Simulation summary

r²SCAN+rVV10//rev-vdW-DF2 predicts that the reaction Rh(EtCp)(chd)* + O* → Rh(cyclo[CH2CHCHCHCHCH])(EtCp)* + OH* on Rh(111) (chd: 1,3-cyclohexadiene) (remark: the same calculation in rev-vdW-DF2 missed its lab check; the slab's lower magnetic state isn't used) has an E_a relative to separately adsorbed reactants of 1.25 eV.
r²SCAN+rVV10//rev-vdW-DF2 gives the reaction H2* + F* → HF* + H* on Mo(321) (remark: the same calculation in rev-vdW-DF2 missed its lab check) an E_a relative to separately adsorbed reactants of 1.50 eV.
r²SCAN+rVV10//rev-vdW-DF2 gives *MoO(NH2)Cl + *H → *MoO(NH2) + *HCl over Mo/N-terminated β-phase Mo2N(001) (remark: the same calculation in rev-vdW-DF2 missed its lab check; only an estimate, as no saddle converged) an E_a relative to separately adsorbed reactants of 3.57 eV.
rev-vdW-DF2 gives the reaction MoF6* + H* → MoF5* + HF* on Si-terminated tetragonal MoSi2(112) (remark: this method missed its lab check; a much lower path may exist; only an estimate, as no saddle converged; further bonds break past the saddle) an E_a relative to separately adsorbed reactants of 2.24 eV.
optB88-vdW//rev-vdW-DF2 gives RuF5(a) + AlH3(a) → AlH3F(a) + RuF4(a) on a Ru(0001) surface (remark: the same calculation in rev-vdW-DF2 missed its lab check) an E_a relative to separately adsorbed reactants of 0.20 eV.
r²SCAN+rVV10//rev-vdW-DF2 predicts that conversion of surface-bound cyclo[CCH2CH2CHCCH2CH2CH] to cyclo[CCH2CH2CHCCHCH2CH] by O adatoms, with OH* as co-product, on Ir(111) (remark: the same calculation in rev-vdW-DF2 missed its lab check) has an E_a relative to separately adsorbed reactants of 1.29 eV.
RPBE//rev-vdW-DF2 predicts that the reaction Ti(N(CH3)2)2Cl2* + Al(CH3)3* → Ti(N(CH3)2)2Cl* + Al(CH3)3Cl* on Al-terminated Al3Ti(110) (remark: only an estimate, as no saddle converged) has an E_a relative to separately adsorbed reactants of 0.36 eV.
r²SCAN+rVV10//rev-vdW-DF2 gives the reaction of surface-bound HfCl2 with one hydrogen adatom to yield HfCl and HCl, both adsorbed, on the Si-terminated (210) face of HfSi (b axis shortest, a axis longest) (remark: the same calculation in rev-vdW-DF2 missed its lab check; freeing the products takes more than this barrier; the saddle is mainly another motion than the bond's breaking; a reactant or product has no intact minimum) an E_a relative to separately adsorbed reactants of 2.96 eV.
r²SCAN+rVV10//rev-vdW-DF2 gives CHCHCHO* + O* -> CCHCHO* + OH* on Cu (111) (remark: the same calculation in rev-vdW-DF2 missed its lab check) an E_a relative to separately adsorbed reactants of 1.01 eV.
RPBE//rev-vdW-DF2 predicts that the reaction AlCl3* + ScI3* → AlCl3I* + ScI2* on Al/Sc-terminated Al3Sc(111) (remark: only an estimate, as no saddle converged; further bonds break past the saddle) has an E_a relative to separately adsorbed reactants of 1.15 eV.
optB88-vdW//rev-vdW-DF2 gives the Al(CH3)3* + TiCl4* ⟶ Al(CH3)3Cl* + TiCl3* step at the Al-terminated γ-TiAl (110) slab (remark: the same calculation in rev-vdW-DF2 missed its lab check; only an estimate, as no saddle converged; further bonds break past the saddle) an E_a relative to separately adsorbed reactants of 1.32 eV.
rev-vdW-DF2 predicts that the reaction NH3* + F* → NH2* + HF* on Si-terminated TaSi2(10-12) (remark: this method missed its lab check; the saddle is mainly another motion than the bond's breaking) has an E_a relative to separately adsorbed reactants of 1.25 eV.
r²SCAN+rVV10//rev-vdW-DF2 predicts that the reaction SiF* + H* → HF* + Si* on Si-terminated C49-TiSi2(021) (axes a < c < b) (remark: the same calculation in rev-vdW-DF2 missed its lab check) has an E_a relative to separately adsorbed reactants of 2.45 eV.
r²SCAN+rVV10//rev-vdW-DF2 predicts that the reaction Pt(CH3)3(Cp)* + H* → Pt(CH3)2(Cp)* + CH4* on Si-terminated PtSi(011) (axes b < a < c) (remark: the same calculation in rev-vdW-DF2 missed its lab check) has an E_a relative to separately adsorbed reactants of 1.12 eV.
RPBE//rev-vdW-DF2 gives *Co(C2H5)Cl + *H → *CoCl + *C2H6 on the mixed Al/Co-terminated CoAl(110) surface (remark: the program warned about an electronic state; only an estimate, as no saddle converged) an E_a relative to separately adsorbed reactants of 0.17 eV.
optB88-vdW//rev-vdW-DF2 gives the step Si3H8* + Cl* → SiH3SiH2SiH2* + HCl* on the Ru/Si-terminated (110) facet of RuSi in the CsCl structure (remark: the same calculation in rev-vdW-DF2 missed its lab check; an adsorbate has partly split) an E_a relative to separately adsorbed reactants of 1.19 eV.
r²SCAN+rVV10//rev-vdW-DF2 gives the surface reaction TaCl2* + H* → TaCl* + HCl* on the Al-terminated Al3Ta(110) surface (remark: the same calculation in rev-vdW-DF2 missed its lab check; only an estimate, as no saddle converged) an E_a relative to separately adsorbed reactants of 2.03 eV.
optB88-vdW//rev-vdW-DF2 predicts that *Co(CH2CHCH2)(CO)3 + *H → *Co(CO)3 + *CH3CHCH2 on the mixed Co/Si-terminated CoSi(100) surface (remark: the same calculation in rev-vdW-DF2 missed its lab check; the saddle is only one stage's, and another may be higher; DFT didn't follow the whole path) has an E_a relative to separately adsorbed reactants of 0.76 eV.
rev-vdW-DF2 gives CH3C(CH2)N* + O* -> CH3C(CH)N* + OH* on Ni (111) (remark: this method missed its lab check) an E_a relative to separately adsorbed reactants of 1.24 eV.
RPBE//rev-vdW-DF2 gives the reaction Ni(tmeda)Cl* + AlH(CH3)2Cl* → NiH(tmeda)Cl* + Al(CH3)2Cl* on Al/Ni-terminated NiAl(110) (tmeda: tetramethylethylenediamine) (remark: an earlier saddle may be higher; further bonds break past the saddle) an E_a relative to separately adsorbed reactants of 0.35 eV.
r²SCAN+rVV10//rev-vdW-DF2 predicts that the surface reaction SiH4* + Cl* → SiH3* + HCl* on the Si-terminated NiSi2(111) surface (remark: the same calculation in rev-vdW-DF2 missed its lab check; only an estimate, as no saddle converged) has an E_a relative to separately adsorbed reactants of 1.30 eV.
rev-vdW-DF2 predicts that the step in which surface-bound Al(N(CH3)2)2 and RhCl(PF3)2 react to leave Al(N(CH3)2)2Cl and Rh(PF3)2 bound to the (110) face of RhAl terminated by aluminum and rhodium (remark: this method missed its lab check; only an estimate, as no saddle converged; further bonds break past the saddle) has an E_a relative to separately adsorbed reactants of 1.21 eV.
RPBE//rev-vdW-DF2 gives H2O_ad + O_ad → 2 OH_ad on the mixed N–Ti termination of TiN(100) (remark: a lower minimum lies just before the saddle; the top lies below the separated reactants or products) an E_a relative to separately adsorbed reactants of -0.43 eV.
rev-vdW-DF2 gives the reaction C2H5* + O* → CH3CH* + OH* on Pt(111) (remark: this method missed its lab check) an E_a relative to separately adsorbed reactants of 1.29 eV.